Calculated properties

Within DFT (r2SCAN), neutral Si on the Ni site (Si_{Ni}) in Ni3Ti3Ge2Si [P-62m, no. 189] (27 atoms per supercell) is found to have an average outward displacement of the defect's nearest neighbors of 0.009 Å and a largest displacement magnitude among host-lattice atoms of 0.189 Å.
A neutral Ge monovacancy (V_{Ge}) (5-fold site) in CuPt4Ca2Ge3 [P-4m2, no. 115] (30 atoms per supercell) was studied in DFT (r2SCAN), where its average outward displacement of the defect's nearest neighbors equals -0.398 Å and its largest displacement magnitude among host-lattice atoms equals 1.282 Å.
Neutral Ge on the Si site (Ge_{Si}) in Mg2GeSi2O8 [C2/m, no. 12] (26 atoms per supercell) was studied in hybrid DFT (HSE06), where its average outward displacement of the defect's nearest neighbors equals 0.102 Å and its largest displacement magnitude among host-lattice atoms equals 0.128 Å.
A neutral Cl monovacancy (V_{Cl}) in HfCs2F4Cl2 [C2/m, no. 12] (36 atoms per supercell) was studied in hybrid DFT (HSE06), where its average outward displacement of the defect's nearest neighbors equals -0.048 Å and its largest displacement magnitude among host-lattice atoms equals 0.128 Å.
Within DFT (r2SCAN), a neutral Mn monovacancy (v_{Mn}) (next to 6 Mn, 4 Ta and 4 V) in Mn3V2Ta [P4/mmm, no. 123] (24 atoms per supercell) is found to have an average outward displacement of the defect's nearest neighbors of -0.019 Å and a largest displacement magnitude among host-lattice atoms of 0.041 Å.
A neutral Ga vacancy in Mg2GaBiO6 [R3] (40-atom cell) was studied in DFT (r2SCAN), where its average outward displacement of the defect's nearest neighbors equals 0.188 Å and its largest displacement magnitude among host-lattice atoms equals 0.300 Å.
Within DFT (r2SCAN), a neutral Cu vacancy (site 1 of 3) in NiCu3 [C2/m] (32-atom cell) is found to have an average outward displacement of the defect's nearest neighbors of -0.029 Å and a largest displacement magnitude among host-lattice atoms of 0.046 Å.
A neutral Nb-on-Li antisite (site 1 of 3) in Li5NbO5 [C2/c] (44-atom cell) was studied in hybrid DFT (HSE06), where its average outward displacement of the defect's nearest neighbors equals 0.011 Å and its largest displacement magnitude among host-lattice atoms equals 0.243 Å.
A neutral Se vacancy in AgBiOSe [P4/nmm] (32-atom cell) was studied in DFT (r2SCAN), where its average outward displacement of the defect's nearest neighbors equals -0.393 Å and its largest displacement magnitude among host-lattice atoms equals 1.029 Å.
Within DFT (r2SCAN), a neutral N vacancy (site 1 of 4) in Zr8CN7 [P4/mmm] (32-atom cell) is found to have an average outward displacement of the defect's nearest neighbors of 0.029 Å and a largest displacement magnitude among host-lattice atoms of 0.051 Å.
A neutral Ir monovacancy (V_{Ir}) in IrMnTiGe [F-43m, no. 216] (32 atoms per supercell) was studied in DFT (r2SCAN) (remark: doubtful), where its average outward displacement of the defect's nearest neighbors equals -0.206 Å and its largest displacement magnitude among host-lattice atoms equals 0.345 Å.
A neutral Ga monovacancy (V_{Ga}) (site 1 of 3) in Ga4Zn3MgBa2 [P-4m2, no. 115] (30 atoms per supercell) was studied in DFT (r2SCAN), where its average outward displacement of the defect's nearest neighbors equals 0.069 Å and its largest displacement magnitude among host-lattice atoms equals 0.277 Å.
A neutral Cu monovacancy (V_{Cu}) (site 4 of 5) in InZnCu14 [P4/mmm, no. 123] (32 atoms per supercell) was studied in DFT (r2SCAN), where its average outward displacement of the defect's nearest neighbors equals -0.028 Å and its largest displacement magnitude among host-lattice atoms equals 0.039 Å.
Within DFT (r2SCAN), neutral In on the Pd site (In_{Pd}) in In7Pd2Ca [I4/mmm, no. 139] (30 atoms per supercell) is found to have an average outward displacement of the defect's nearest neighbors of 0.159 Å and a largest displacement magnitude among host-lattice atoms of 0.200 Å.
Neutral Te on the Se site (Te_{Se}) in TeSe2 [C2, no. 5] (24 atoms per supercell) was studied in r²SCAN+D3(BJ), where its average outward displacement of the defect's nearest neighbors equals 0.081 Å and its largest displacement magnitude among host-lattice atoms equals 0.091 Å.
Within DFT (r2SCAN), a neutral Tl monovacancy (V_{Tl}) in TlCs2Cl5 [I4mm, no. 107] (32 atoms per supercell) is found to have an average outward displacement of the defect's nearest neighbors of -0.521 Å and a largest displacement magnitude among host-lattice atoms of 2.626 Å.
A neutral Zn monovacancy (V_{Zn}) (6-fold site) in Ga3Zn8Sr3 [C2/m, no. 12] (28 atoms per supercell) was studied in DFT (r2SCAN), where its average outward displacement of the defect's nearest neighbors equals 0.106 Å and its largest displacement magnitude among host-lattice atoms equals 0.281 Å.
A neutral W monovacancy (V_{W}) (4-fold site) in W3B2 [P4/mbm, no. 127] (30 atoms per supercell) was studied in DFT (r2SCAN), where its average outward displacement of the defect's nearest neighbors equals -0.009 Å and its largest displacement magnitude among host-lattice atoms equals 0.075 Å.
Within DFT (r2SCAN), a neutral S monovacancy (V_{S}) in ZrPS [C2/m, no. 12] (30 atoms per supercell) is found to have an average outward displacement of the defect's nearest neighbors of 0.130 Å and a largest displacement magnitude among host-lattice atoms of 0.150 Å.
A neutral Ga vacancy (site 6 of 7) in Ga7P2As2Sb3 [Cm] (42-atom cell) was studied in DFT (r2SCAN), where its average outward displacement of the defect's nearest neighbors equals -0.311 Å and its largest displacement magnitude among host-lattice atoms equals 0.383 Å.
Within DFT (r2SCAN), a neutral N monovacancy (V_{N}) in Ga3Sc7N2 [Cmmm, no. 65] (24 atoms per supercell) is found to have an average outward displacement of the defect's nearest neighbors of 0.037 Å and a largest displacement magnitude among host-lattice atoms of 0.093 Å.
Neutral Cu on the Se site (Cu_{Se}) (4-fold site) in ZrCuCsSe3 [Cmcm, no. 63] (36 atoms per supercell) was studied in DFT (r2SCAN), where its average outward displacement of the defect's nearest neighbors equals 0.102 Å and its largest displacement magnitude among host-lattice atoms equals 0.125 Å.
Within DFT (r2SCAN), a neutral I monovacancy (V_{I}) in Rb3OI [P63/mmc, no. 194] (30 atoms per supercell) is found to have an average outward displacement of the defect's nearest neighbors of 0.009 Å and a largest displacement magnitude among host-lattice atoms of 0.024 Å.
A neutral O vacancy (3-fold site) in BaCu2O3 [Cmmm] (36-atom cell) was studied in DFT (r2SCAN), where its average outward displacement of the defect's nearest neighbors equals -0.093 Å and its largest displacement magnitude among host-lattice atoms equals 0.192 Å.